AsB [F-43m], coherent (111) twin boundary, a rotation twin, with 2×10²⁰ free electrons per cm³; DFT (r2SCAN); expansion normal to the fault plane 0.019 Å
midpoint of 1/3[1-100] slip on (0001) in random hcp Ru0.5Re0.5, without segregation; DFT (r2SCAN) (remark: rough); dilation normal to the fault plane 0.08 Å
SiC [P63mc], double Shockley stacking fault (5,1) on (0001), 6H polytype, Zhdanov numbers counted towards the Si face; DFT (r2SCAN); expansion normal to the fault plane 0.002 Å; −eΔφ across the fault, going toward the cation face (φ = electrostatic potential) -0.005 eV
AlSb [F-43m], anti-phase boundary on the (110) plane, after sliding sideways from the ideal structure, under 3% tensile strain along the plane's normal, counting the work against that constant stress; DFT (r2SCAN); expansion normal to the fault plane 0.075 Å
(110) generalized stacking fault at u = 0.5b (b = 1/2[1-11]) in a bcc Mo0.5Ta0.5 random solid solution, without segregation; DFT (r2SCAN) (remark: rough); dilation normal to the fault plane 0.21 Å
Rh [Fm-3m], three-layer twin on (111), both faces together; DFT (r2SCAN) (remark: rough); expansion normal to the fault plane 0.00 Å
InSb [F-43m], coherent (111) twin boundary, a rotation twin, under 3% compressive strain along the plane's normal, counting the work against that constant stress; DFT (r2SCAN); expansion normal to the fault plane 0.016 Å; −eΔφ across the fault, going toward the cation face (φ = electrostatic potential) 0.002 eV
Cu [Fm-3m], intrinsic stacking fault on (111), under 3% tensile strain along the plane's normal, counting the work against that constant stress; DFT (r2SCAN) (remark: rough); expansion normal to the fault plane 0.01 Å
Mo [Im-3m], coherent (112) twin boundary, under 2% tensile biaxial strain in the plane; DFT (r2SCAN) (remark: rough); expansion normal to the fault plane 0.07 Å
(111) γ-surface point halfway along 1/6[11-2] in a random fcc Al0.917Mg0.083 alloy, without segregation; DFT (r2SCAN) (remark: rough); dilation normal to the fault plane 0.12 Å
Be [P63/mmc], intrinsic I2 fault on the (0001) plane; DFT (r2SCAN) (remark: rough); expansion normal to the fault plane 0.06 Å
InN [P63mc], I3 (T2) stacking fault on (0001); DFT (r2SCAN); expansion normal to the fault plane 0.038 Å; −eΔφ across the fault, going toward the cation face (φ = electrostatic potential) -0.190 eV
AuCu3 [Pm-3m], superlattice intrinsic stacking fault (SISF) on (111), with a shift of 1/3[-1-12], under 3% compressive strain along the plane's normal, counting the work against that constant stress; DFT (r2SCAN) (remark: rough); expansion normal to the fault plane 0.00 Å
Pt [Fm-3m], intrinsic-type stacking fault on the (111) plane, under 3% compressive strain along the plane's normal, counting the work against that constant stress; DFT (r2SCAN) (remark: rough); expansion normal to the fault plane 0.07 Å
intrinsic fault in the stacking of the (111) planes of a random zincblende In0.75Al0.25P alloy, without segregation; DFT (r2SCAN); dilation normal to the fault plane 0.019 Å
GaP [F-43m], coherent (111) twin boundary, a rotation twin, under 3% compressive strain along the plane's normal, counting the work against that constant stress; DFT (r2SCAN); expansion normal to the fault plane 0.023 Å; −eΔφ across the fault, going toward the cation face (φ = electrostatic potential) -0.006 eV
Ni3Ga [Pm-3m], superlattice intrinsic stacking fault on (111), with a shift of 1/3[-1-12]; DFT (r2SCAN) (remark: rough); expansion normal to the fault plane -0.04 Å
AsIn [F-43m], anti-phase boundary on the (110) plane, after sliding sideways from the ideal structure, under 2% tensile biaxial strain in the plane; DFT (r2SCAN); expansion normal to the fault plane 0.044 Å
(111) γ-surface point halfway along 1/6[11-2] in a random fcc Ir0.833Ru0.167 alloy, without segregation; DFT (r2SCAN) (remark: rough); dilation normal to the fault plane 0.06 Å
AlN [F-43m], three-layer twin on (111), both faces together; DFT (r2SCAN); expansion normal to the fault plane -0.044 Å; −eΔφ across the fault, going toward the cation face (φ = electrostatic potential) 0.498 eV
the I2 stacking fault on (0001) in a random wurtzite Al0.917B0.083N alloy, without segregation; DFT (r2SCAN); dilation normal to the fault plane 0.066 Å
AlAs [F-43m], four-layer ABAB-stacked (hexagonal) inclusion on (111), both faces together; DFT (r2SCAN); expansion normal to the fault plane 0.048 Å; −eΔφ across the fault, going toward the cation face (φ = electrostatic potential) 0.098 eV
Cd [P63/mmc], (0001) lamella of four cubic-stacked layers, both faces together; DFT (r2SCAN) (remark: rough); expansion normal to the fault plane 0.19 Å
BeO [P63mc], I1-type BSF on (0001), under 3% compressive strain along the plane's normal, counting the work against that constant stress; DFT (r2SCAN); expansion normal to the fault plane 0.008 Å; −eΔφ across the fault, going toward the cation face (φ = electrostatic potential) -0.183 eV